Q: What does r2SCAN give for the perfect screw dislocation in AlSb (F-43m) (Burgers vector 1/2⟨110⟩, line along ⟨110⟩, core structure: glide set, reconstructed with a double period, dipole array with cores 21 Å apart) (remark: this method missed its lab check; the lowest core is split in two, so its energy depends on the cell)?
A: The core energy relative to the lowest-energy core structure in r2SCAN is 0.039 eV/Å.

Task: estimate the r2SCAN on PBEsol geometries result for randomly located titanium vacancy defects (V_Ti) in Ti3Al (P6_3/mmc) (Ti-site fraction 8%, overall site fraction 6.2/100).
Answer: approximate relative contribution of titanium to the PDOS at E_F 99 % and approximate relative contribution of aluminum to the PDOS at E_F 1 %

Task: estimate the optB88-vdW//rev-vdW-DF2 result for CH4(ads) → CH3(ads) + H(ads) on Mo(321) at a C precoverage of 5.4 nm⁻² (periodic surface cell of 1.11 square nanometres) (remark: the same calculation in rev-vdW-DF2 missed its lab check on clean surfaces' barriers; the surface itself rearranges; the layer rearranges into a lower form than its reference; the layer has a lower arrangement that the search missed; counts from the reactant's rearranged layer).
Answer: energy barrier for the surface reaction from the adsorbed initial state 0.45 eV and activation barrier for the back reaction starting from separately adsorbed products 1.58 eV

Task: estimate the harmonic transition-state theory on r2SCAN+rVV10//rev-vdW-DF2 result for CH3NCH2(ads) → CH3N(ads) + CH2(ads) on CoSi2(111) with Si termination (remark: the same calculation in rev-vdW-DF2 missed its lab check on barriers).
Answer: log10 of the forward rate constant in s⁻¹ at 200 °C 3.4, log10 of the forward rate constant in s⁻¹ at 300 °C 5.2, log10 of the forward rate constant in s⁻¹ at 400 °C 6.4, log10 k_b (s⁻¹ per site, unit coverages) at 300 °C 5.2 and log10 of the probability of reaction per surface impingement from the gas at 300 °C 0.0

Q: What does PBEsol (partly with r2SCAN force constants) + T-matrix and Boltzmann transport give for the C_N defect in β-Si3N4 (N 2c site on the threefold axis, -1 charge state, free-carrier scattering neglected, defect concentration 1 × 10²⁰ cm⁻³) (remark: the same calculation in r2SCAN missed its lab check on dopants that give free carriers; the defect's scattering is probably a little low; the change in the bonds probably reaches beyond the atoms calculated; this method makes the pure crystal's conductivity far too high)?
A: The κ_lat perpendicular to c at 300 K is 101 W/(m K) and the lattice thermal conductivity along the c axis at 300 K is 224 W/(m K).

Q: What does optB88-vdW//rev-vdW-DF2 give for surface decomposition of SiI3OH* to SiI2OH* + I* on the Si termination of tetragonal-phase MoSi2(112) (remark: not checked against measurements)?
A: The reaction energy with each species adsorbed separately is -1.48 eV.

Q: What does r2SCAN+rVV10 give for an O atom (bonded to 3 Ir of the surface) of reacted N2O (split into N2 (on Ir) and O (on Ir)) on Ir(111), with a quarter layer of O in fcc hollows (2×2) (coverage 0.98 per nm²) (remark: other products may be lower)?
A: The O–Ir(surf) bond length is 2.06 Å and the height h above the top non-H atom of the adsorbate-free slab is 0.2 Å.

Task: estimate the rev-vdW-DF2 result for the reaction CH3C(O)CHCHC(CC)CC* + O* → CH2C(O)CHCHC(CC)CC* + OH* on Ru(10-11) (remark: this method missed its lab check; the barrier may be too low, as DFT didn't follow the whole path; the barrier may be far too high, as the path may not begin at the reactant's lowest pose).
Answer: barrier height from the separately adsorbed reactants 1.32 eV

Task: estimate the scalar-relativistic Hartree-Fock result for an isolated pair of neutral S and Te atoms (lowest electronic state found, relative to the separate atoms) (remark: not checked against measurements).
Answer: E_int at R = 0.7 Å 548.6 eV, E_int at R = 0.8 Å 338.9 eV, E_int at R = 0.9 Å 219.1 eV, E_int at R = 1 Å 147.0 eV, E_int at R = 1.1 Å 100.4 eV and E_int at R = 1.2 Å 68.53 eV

Task: estimate the HSE06 result for the Sb_Mg defect in rutile MgF2 (P4_2/mnm) (each chemical potential set to the energy per atom of the pure element) (remark: not checked against measurements).
Answer: E_form (E_F at midgap) 6.46 eV, thermodynamically stable charge state at E_F = E_VBM + E_g/2 1 e, formation energy (charge +3, Fermi level at VBM) -2.48 eV, formation energy (charge +2, Fermi level at VBM) -0.39 eV, formation energy (charge +1, Fermi level at VBM) 1.73 eV and formation energy (charge 0, Fermi level at VBM) 8.47 eV

Task: estimate the ωB97X-D3(BJ) result for the gas-phase protolysis MoOCl4 + CH3CH(CH3)OH → MoO(CH3CH(CH3)O)Cl3 + HCl.
Answer: Mo-O bond length in the first product (bond formed by the reaction) 1.81 Å, MBO(Mo–O) for the new bond in the first product 1.14, q_Mo (Hirshfeld, product 1) 0.85 e, d(H–Cl) of the new bond in the second product 1.28 Å and BO_Mayer(H–Cl) of the new bond in product 2 0.99

Q: What does HSE06 on r2SCAN geometries give for a Ga atom (bonded to 4 O and 1 H; to 4 O without the defect; 1.68 Å from the defect) at an O vacancy holding two H (charge 0; as two H on metals; the missing O was bonded to 2 Ga and 1 Zn; nearest metals Ga at 1.9 Å, Zn at 2.1 Å, Ga at 2.5 Å, Ga at 3.1 Å and Zn at 3.4 Å) in InGaZnO4 in the amorphous phase (remark: such values missed their lab check; a learned potential made the glass)?
A: The ⁷¹Ga quadrupolar coupling constant C_Q is 15.5 MHz.

Q: What does r2SCAN+rVV10 give for an (100)-oriented 180° domain boundary in polar orthorhombic HfO2, space group Pca2_1 (with the tetragonal pattern reversed and the polar layers in register)?
A: The mean bond length d_av of Hf away from the domain wall is 2.143 Å, the mean bond distance around Hf atoms at the domain wall is 2.151 Å and the mean hafnium bond length at the transition state of the moving domain wall is 2.173 Å.

Task: estimate the DD-PBE0 on r2SCAN geometries result for Mo interstitial in a-Si2N2O (net charge +1, mean of the cells) (remark: not checked against measurements; a learned potential made the glass; the guest binds to a flaw of the glass in some cells; an electronic state is unsure).
Answer: barrier for 10 Å migration out of its deepest site 3.17 eV

Q: What does r2SCAN+rVV10 give for cluster of 4 Ni atoms on Rh(111) (unreacted on the surface) (remark: this method missed its lab check; the slab's magnetism may be an artefact)?
A: The energy of the heaped or upright form less the flat-lying form is 0.74 eV.

Task: estimate the PBEsol on r2SCAN geometries result for Si on Ru's site in amorphous Ru37Ta37N26 (mean over sites) (remark: not checked against measurements; a learned potential made the glass; only 1 site gave a value; sites were chosen for an easy hop of the host's atom).
Answer: binding energy with an adjacent ruthenium vacancy, positive when binding is favorable 0.56 eV and activation energy offset from ruthenium self-diffusion by vacancy hopping (migration energy difference minus vacancy binding energy) -0.69 eV

Q: What does HSE06 give for ZrIr (Cmcm) (remark: not checked against measurements)?
A: The spin-summed Fermi surface area is 16.6 Å⁻², the Fermi velocity averaged over the Fermi surface is 7.23 ×10⁵ m/s and the electronic density of states at the Fermi energy, N(E_F) is 0.282 states/(eV atom).

Q: What does r2SCAN give for an O atom (neighbours Zn at 1.95 Å (which has 5 O), In at 2.02 Å (5 O), In at 2.34 Å (6 O); 1.89 Å from the defect) at an O vacancy (charge +2; the missing O was bonded to 3 In and 1 Ga; nearest metals In at 2.1 Å, In at 2.5 Å, In at 2.5 Å, Ga at 2.8 Å and Ga at 3.7 Å) in amorphous In-Ga-Zn-O (In:Ga:Zn = 3:2:1) (remark: such values missed their lab check; a learned potential made the glass)?
A: The C_Q(¹⁷O) is 5.48 MHz and the quadrupolar asymmetry parameter η_Q is 0.20.

Task: estimate the r2SCAN result for a Zn atom (bonded to 4 O; 3.74 Å from the defect) at an O vacancy (charge +2; the missing O was bonded to 4 Zn; nearest metals Zn at 2.4 Å, Zn at 2.5 Å, Zn at 2.5 Å, Zn at 2.7 Å and Zn at 3.6 Å) in amorphous Ga-Zn oxide (Ga:Zn = 1:5) (remark: not checked against measurements; a learned potential made the glass; without the cell's charged background, about 0.2 eV higher per unit of positive charge; with the core hole its sign may differ).
Answer: Zn 1s XPS binding energy shift (initial-state approximation) referenced to the mean of all Zn sites in the defect-free film 0.13 eV and Zn 1s binding energy shift in the initial-state approximation, relative to the same atom without the defect 0.18 eV

Task: estimate the harmonic transition-state theory on RPBE//rev-vdW-DF2 result for Al(C2H5)F2* dissociation to Al(C2H5)F* + F* on the RhAl(110) surface exposing both Al and Rh.
Answer: log10 of the forward rate constant in s⁻¹ at 200 °C 7.3, log10 of the forward rate constant in s⁻¹ at 300 °C 8.4, log10 of the forward rate constant in s⁻¹ at 400 °C 9.1, log10 k_b (s⁻¹ per site, unit coverages) at 300 °C 11.6 and log10 of the probability of reaction per surface impingement from the gas at 300 °C -0.8

Task: estimate the r2SCAN+rVV10 result for a free-standing (011) film of 8 cation layers cut from polar orthorhombic (Pca21) Hf0.5Zr0.5O2 (polar axis c, Hf and Zr in alternate planes, with 1 × (O replaced by 2 Cl) on each face per 37 Å² cell, faces named by its polarization as cut) (remark: not checked against measurements; the film left that phase as it relaxed, and what it became depends on the search).
Answer: interlayer relaxation between cation layers 1 and 2 relative to the bulk (numbered from the positive polar surface) -15.1 %, interlayer relaxation between cation layers 2 and 3 relative to the bulk (numbered from the positive polar surface) 9.8 %, interlayer relaxation between cation layers 3 and 4 relative to the bulk (numbered from the positive polar surface) -4.1 %, interlayer relaxation between cation layers 4 and 5 relative to the bulk (numbered from the positive polar surface) 3.6 %, interlayer relaxation between cation layers 5 and 6 relative to the bulk (numbered from the positive polar surface) -2.3 % and interlayer relaxation between cation layers 6 and 7 relative to the bulk (numbered from the positive polar surface) 7.8 %

Task: estimate the ωB97M-V//ωB97X-D3(BJ) result for the gas-phase dissociation La(SMe)3⁻ → La(SMe)2 + SMe⁻ (remark: not checked against measurements).
Answer: reaction energy for dissociation at 0 K 2.97 eV

Q: What does CCSD(T)//ωB97X-D3(BJ) give for the gas-phase addition pathway from WOF4 + BH3 to WH(BH2O)F4 (remark: not checked against measurements; its basis overbinds saddles with such heavy atoms, so the barrier is probably too low)?
A: The ΔH_TS (298 K, singlet, step 2 of 2, vs. separated reactants) is 12.3 kJ mol⁻¹.

Q: What does r2SCAN give for an O atom (bonded to 1 In and 3 Zn at 1.93 to 2.12 Å) in amorphous In-Zn oxide (In:Zn = 1:3) (defect-free, quenched sample 4) (remark: such values missed their lab check; a learned potential made the glass)?
A: The C_Q(¹⁷O) is -1.83 MHz and the quadrupolar asymmetry parameter η_Q is 0.73.

Q: What does r2SCAN+rVV10 give for the reaction [C2H3O2]* + Ru(dmpd)2 → dmpd* + [C2H3O2]Ru(dmpd) (Ru(dmpd)2 = bis(2,4-dimethylpentadienyl)ruthenium) at a full inhibitor layer of acetic acid (bound by AcOH + OH* → C2H3O2* + H2O; 0.7 per nm²) on methylated amorphous SiO2 (a model of SiOCH), with 2.8 Si-CH3 and 1.4 OH per nm² (1.45 nm² cell) (remark: not checked against measurements; a higher saddle may lie on the way; a spectator ligand has slipped on or left its metal; from a constrained structure, not a true saddle; one patch of a glass that a learned potential made; the slab may have a lower form)?
A: The apparent barrier (transition state vs. separated reactants) is 3.07 eV and the reaction barrier from the adsorbed state is 3.70 eV.

Q: What does RPBE//rev-vdW-DF2 give for scission of surface-bound CCHCO into surface-bound CHC and CO on Co(0001)?
A: The energy barrier for the surface reaction from the adsorbed initial state is 0.48 eV.

Q: What does HSE06 (partly with r2SCAN force constants) + T-matrix and Boltzmann transport give for the Cd_C defect in 3C-SiC (F-43m) (charge state +4, free-carrier scattering neglected, defect concentration 1 × 10²⁰ cm⁻³) (remark: the same calculation in r2SCAN missed its lab check on dopants that give free carriers; the defect's scattering is probably a little low; from a small supercell, whose images affect the defect strongly; rough, as an atom is too loosely held to be harmonic)?
A: The drop in κ_lat at T = 300 K is 66 % and the defect contribution to the thermal resistivity at 300 K is 3.7 m K/kW.

Q: What does r2SCAN give for Co-segregated Cu(111)/wz-AlN(000-1) coincidence interface, N-terminated (solute coverage 1 atom per 0.72 nm², 13:9 coincidence cell, 13.9° rotation, AlN strained -2.2% and -2.2%) (remark: this method missed its lab check; an idealized interface, with no sites tried inside the AlN; the fracture surfaces are metastable; the conductor would break within itself first; includes a transfer of charge that parted faces wouldn't have)?
A: The Rice-Wang strengthening energy per solute atom (positive = strengthening, negative = embrittling), solute remaining on the AlN surface is -1.36 eV and the solute-induced change in the work of separation per unit area, with the solute left on the AlN fracture surface is -0.30 J/m^2.

Q: What does HSE06 on r2SCAN geometries give for an O atom (neighbours Ga at 1.85 Å (which has 4 O), Zn at 1.87 Å (4 O), Zn at 1.94 Å (4 O); 2.51 Å from the defect) at interstitial H (charge 0; as H on metal; nearest metals Zn at 1.8 Å, Zn at 1.9 Å, Zn at 3.0 Å, Ga at 3.2 Å and Zn at 3.3 Å) in amorphous gallium-zinc oxide (1:1 Ga:Zn) (remark: a learned potential made the glass; the structure isn't a minimum in HSE06; this form is never the stable one in HSE06)?
A: The s-projected atomic spin population (PAW sphere) is 0.004 electrons and the p contribution to the atom's net spin in its projector augmented-wave (PAW) sphere is 0.107 electrons.

Q: What does B2GP-PLYP-D3(BJ)//ωB97X-D3(BJ) give for e + HOI → I + OH+ + 2e (dissociative ionization, gas phase) (remark: not checked against measurements)?
A: The thermodynamic threshold (T = 0 K) is 14.84 eV.

Q: What does rev-vdW-DF2//r2SCAN+rVV10 give for the reaction Al* + 3 F* + 2 CH4(g) → Al vacancy + AlF(CH3)2(g) + 2 HF(g) at a top Al atom (originally bonded to 3 F and 3 O) on fluorinated α-Al2O3(0001), with 10.2 F per nm² (in a rebuilt form of the surface, 1.37 nm² cell) (remark: r2SCAN+rVV10 missed its lab check on which materials etch; the starting site has a lower form; the surface has many rebuilt forms, and lower ones may exist)?
A: The ΔE_rxn per atom removed (overall reaction) is 7.66 eV.

Q: What does rev-vdW-DF2 give for an ordered monolayer of the carboxylic acid C12H24O2 (R-COOH → RCOO* + ½ H2, R = undecyl) on W(110) (clean surface) (areal density 4.72 nm⁻², 1-molecule supercell)?
A: The number of gauche defects in the chains is 0 per cell, the number of adsorbate–surface bonds averaged over the molecules is 2 per molecule and the mean molecule–substrate oxygen–tungsten bond distance is 2.10 Å.